Simulation summary

Compound	System	Method	Remark	Energy change on adsorption of the intact molecule (negative if bound) [eV]
clean (010) surface of orthorhombic NiSi (Pnma, b < a and b < c)	H2 adsorbed, 1.13 nm² periodic slab model	r2SCAN+rVV10	not checked against measurements; the slab has a lower form	-0.33
bare W(110) slab	benzaldehyde adsorbed, 1.13 nm² periodic slab model	optB88-vdW//r2SCAN+rVV10	not checked against measurements	-3.87
bare Cu(111) slab	HfCl4 adsorbed on a full inhibitor layer of ethanethiol (bound by EtSH → C2H5S* + ½ H2; 6.1 per nm²), less one molecule per cell,, 1.48 nm² periodic slab model	optB88-vdW//r2SCAN+rVV10	not checked against measurements; the inhibitors move aside, over an unknown barrier	-1.10
bare Ru(0001) slab	H2 adsorbed on a full inhibitor layer of butylphosphonic acid (bound by BuPO3H2 → PC4H10O3* + ½ H2; 5.7 per nm²), 1.57 nm² periodic slab model	RPBE//r2SCAN+rVV10	r2SCAN+rVV10 missed its lab check on layers' densities and losses; includes a rearrangement of the surface	-0.55
a-Si₃N₄ with an areal density of 4.3 per nm² for NH₂ and 4.3 per nm² for NH	tetrakis(dimethylamido)hafnium adsorbed on a full inhibitor layer of butanoic acid (bound by nPrCOOH + NH2* → C4H7O2* + NH3; 4.3 per nm²), 1.16 nm² periodic slab model	optB88-vdW//r2SCAN+rVV10	not checked against measurements; one patch of a glass that a learned potential made; the slab has a lower form	-1.03
SiOCH model surface of methylated a-SiO₂ (2.8 Si-CH₃/nm², 1.4 OH/nm²)	pentakis(dimethylamido)tantalum adsorbed, 1.45 nm² periodic slab model	HSE06-D3(BJ)//r2SCAN+rVV10	not checked against measurements; one patch of a glass that a learned potential made; the slab may have a lower form	-1.04
amorphous Al₂O₃ with 7.2 OH per 100 Å² of surface	imidazole adsorbed, 1.11 nm² periodic slab model	r2SCAN+rVV10	not checked against measurements; one patch of a glass that a learned potential made; the slab has a lower form	-1.55
bare Mo(110) slab	MoCl5 adsorbed on a full inhibitor layer of bis(dimethylamino)dimethylsilane (bound by SiMe2(NMe2)2 → SiC6H17N2* + ½ H2; 2.0 per nm²), 1.54 nm² periodic slab model	optB88-vdW//r2SCAN+rVV10	not checked against measurements; the adsorbed precursor is ionized, so this holds only at about one per cell	-2.51
hydroxylated m-ZrO₂(1̄11) with 4.5 bridging OH/nm²	tricarbonyl(trimethylenemethane)ruthenium adsorbed on a full inhibitor layer of butylphosphonic acid (bound by BuPO3H2 + OH* → PC4H10O3* + H2O; 4.5 per nm²), less one molecule per cell,, 1.33 nm² periodic slab model	ωB97M-V//r2SCAN+rVV10	not checked against measurements; the reference layer relaxed to a lower form	-0.66